Simulation summary

Task: estimate the PET-OMat-S (machine-learned potential) result for HT-TiPtGe [Pnma] (-2.25% biaxial strain parallel to (001)).
Answer: E(ε) − E(0) 13.75 meV per atom and average in-plane stress (tensile positive) -6.345 GPa

Task: estimate the PET-OMAD-S (machine-learned potential) result for trigonal Pd-Ag-Cu-Sn compound PdAg₂Cu₃Sn₆ [P3m1] (ε_[0001] = +1%, uniaxial).
Answer: E(ε) − E(0) 0.616 meV per atom and σ (uniaxial, tension positive) 0.948 GPa

Task: estimate the EAM (force field) result for tetragonal Ti-Au compound TiAu₄ [I4/m] (ε_[110] = +3%, uniaxial).
Answer: E(ε) − E(0) 2.468 meV per atom and σ (uniaxial, tension positive) 1.465 GPa

Task: estimate the DFT-r2SCAN result for Sr3V2O8 [R-3m] (+1.5% uniaxial strain along [1-100]).
Answer: E(ε) − E(0) 0.820 meV per atom and σ (uniaxial, tension positive) 1.389 GPa

Q: What does rev-vdW-DF2 give for rhombohedral tin telluride (Sn₂Te₃) [R3̄m] (+3.6% biaxial strain parallel to (0001)) (remark: doubtful)?
A: The E(ε) − E(0) is 6.960 meV per atom.

Task: estimate the PET-OMat-S+D3(BJ) (machine-learned potential) result for B1 RbF (ε_[110] = -2%, uniaxial).
Answer: E(ε) − E(0) 0.952 meV per atom and σ (uniaxial, tension positive) -0.651 GPa

Q: What does DFT (LDA) give for MnPd [P4/mmm] (+2% biaxial strain in the (001) plane) (remark: not the ground state; doubtful)?
A: The E(ε) − E(0) is 3.787 meV per atom.

Q: What does PET-MAD-S 1.6 (machine-learned potential) give for Li2TlGaSe4 [I-42m] (+1.5% shear strain between [001] and [110])?
A: The E(ε) − E(0) is 0.305 meV per atom and the shear stress is 0.284 GPa.

Task: estimate the DFT-r2SCAN result for tetragonal In-Bi compound InBi [P4/nmm] (ε_[110] = +2%, uniaxial).
Answer: E(ε) − E(0) 1.301 meV per atom and σ (uniaxial, tension positive) 0.659 GPa

Task: estimate the CHGNet 0.3.0 (machine-learned potential) result for hexagonal ZnTe [P6₃mc] (-1.6% biaxial strain parallel to (101̄0)).
Answer: E(ε) − E(0) 1.949 meV per atom and average in-plane stress (tensile positive) -0.642 GPa

Q: What does DFT-r2SCAN give for tetragonal Ba2 H2 Se1 [I4/mmm] (ε = +1.6% along [100], all other strain components zero)?
A: The E(ε) − E(0) is 1.318 meV per atom and the σ (uniaxial, tension positive) is 1.255 GPa.

Q: What does DFT-r2SCAN give for monoclinic Au-Ag compound Au₈Ag₃ [C2/m] (+3% biaxial strain parallel to (001))?
A: The E(ε) − E(0) is 7.580 meV per atom and the average in-plane stress (tensile positive) is 2.165 GPa.

Task: estimate the DFT-PBEsol result for scheelite-type BaMoO₄ (+3% biaxial strain parallel to (001)).
Answer: E(ε) − E(0) 8.603 meV per atom and average in-plane stress (tensile positive) 2.761 GPa

Task: estimate the MACE-MPA-0 (machine-learned potential) result for monoclinic As5 B1 Ga2 In2 [Cm] (ε = +2% along [100], all other strain components zero).
Answer: E(ε) − E(0) 3.165 meV per atom and σ (uniaxial, tension positive) 2.086 GPa

Task: estimate the SevenNet-l3i5 (machine-learned potential) result for trigonal Cu-Ag-Sn compound Cu₄Ag₃Sn₃ [P3m1] (-1.5% biaxial strain parallel to (0001)).
Answer: E(ε) − E(0) 2.627 meV per atom and average in-plane stress (tensile positive) -1.454 GPa

Task: estimate the DFT-PBEsol result for monoclinic Ga2 Ge1 In2 O8 [C2/m] (-2% biaxial strain parallel to (001)).
Answer: E(ε) − E(0) 8.566 meV per atom and average in-plane stress (tensile positive) -5.128 GPa

Q: What does EAM (force field) give for trigonal Ni-Ti compound NiTi [P31m] (ε_[0001] = +2%, uniaxial) (remark: doubtful)?
A: The E(ε) − E(0) is 3.686 meV per atom and the σ (uniaxial, tension positive) is 4.059 GPa.

Q: What does r2SCAN+D3(BJ) give for triclinic hafnium platinum selenide (Hf₃PtSe₈) [P1] ((001)-plane biaxial strain: -3%, cell clamped out of plane)?
A: The E(ε) − E(0) is 14.75 meV per atom and the average in-plane stress (tensile positive) is -3.431 GPa.

Q: What does EAM (force field) give for monoclinic Fe-Pd-Ni compound Fe₂Pd₂Ni₃ [C2/m] (+1.6% biaxial strain parallel to (001))?
A: The E(ε) − E(0) is 2.854 meV per atom and the average in-plane stress (tensile positive) is 2.110 GPa.

Q: What does PET-OMAD-S (machine-learned potential) give for hexagonal Be₃N₂ (+3% biaxial strain parallel to (0001))?
A: The E(ε) − E(0) is 20.64 meV per atom and the average in-plane stress (tensile positive) is 15.24 GPa.

Task: estimate the DFT-r2SCAN result for rhombohedral niobium vanadium ruthenium silicide (NbVRu₃Si₂) [R3m] (+1% biaxial strain parallel to (0001)).
Answer: E(ε) − E(0) 3.792 meV per atom and average in-plane stress (tensile positive) 4.218 GPa

Task: estimate the DFT-r2SCAN result for Cu4ZnHgSn2Se6Te2 [Cm] (+1.5% uniaxial strain along [010]).
Answer: E(ε) − E(0) 0.966 meV per atom and σ (uniaxial, tension positive) 0.824 GPa

Task: estimate the PET-OMAD-S+D3(BJ) (machine-learned potential) result for triclinic Al1 As2 In5 P4 [P1] (+1% biaxial strain parallel to (010)).
Answer: E(ε) − E(0) 1.576 meV per atom and average in-plane stress (tensile positive) 1.018 GPa

Q: What does MACE-MPA-0 (machine-learned potential) give for trigonal palladium copper telluride (PdCu₂Te₆) [P3̄1m] (+1.5% biaxial strain parallel to (0001))?
A: The E(ε) − E(0) is 2.947 meV per atom and the average in-plane stress (tensile positive) is 1.280 GPa.

Task: estimate the DFT (LDA) result for alpha-PbO (ε_[110] = +1%, uniaxial).
Answer: E(ε) − E(0) 0.792 meV per atom and σ (uniaxial, tension positive) 1.360 GPa

Task: estimate the MACE-MPA-0 (machine-learned potential) result for rhombohedral iron aluminum nitride (Fe₃AlN₄) [R3m] ((0001)-plane biaxial strain: +2.4%, cell clamped out of plane).
Answer: E(ε) − E(0) 11.54 meV per atom and average in-plane stress (tensile positive) 7.121 GPa

Task: estimate the DFT-PBEsol result for tetragonal yttrium bismuth oxide (Y₂BiO₂) [I4/mmm] (ε_[100] = +3.6%, uniaxial) (remark: doubtful).
Answer: E(ε) − E(0) 6.263 meV per atom

Q: What does rev-vdW-DF2 give for monoclinic barium bismuth tantalum oxide (Ba₂BiTaO₆) [C2/m] (ε_[100] = +1%, uniaxial)?
A: The E(ε) − E(0) is 0.827 meV per atom and the σ (uniaxial, tension positive) is 1.653 GPa.

Q: What does DFT-PBEsol give for rhombohedral ordered Hg₀.₂₅Cd₀.₇₅Se₀.₅Te₀.₅ [R3m] (-2% biaxial strain parallel to (101̄0))?
A: The E(ε) − E(0) is 5.014 meV per atom and the average in-plane stress (tensile positive) is -1.281 GPa.

Q: What does CHGNet 0.3.0 (machine-learned potential) give for tetragonal barium tantalum carbide (BaTa₄C₆) [P4/mmm] (ε = +2% along [110], all other strain components zero)?
A: The E(ε) − E(0) is 5.641 meV per atom and the σ (uniaxial, tension positive) is 5.728 GPa.

Q: What does DFT-PBEsol give for Mg3Hg2STe4 [R3m] (+1% uniaxial strain along [1-100])?
A: The E(ε) − E(0) is 0.376 meV per atom and the σ (uniaxial, tension positive) is 0.390 GPa.

Q: What does DFT-PBEsol give for rhombohedral ordered SnS₀.₄Se₀.₄Te₀.₂ [R3m] (+1.6% biaxial strain parallel to (101̄0))?
A: The E(ε) − E(0) is 3.368 meV per atom and the average in-plane stress (tensile positive) is 1.279 GPa.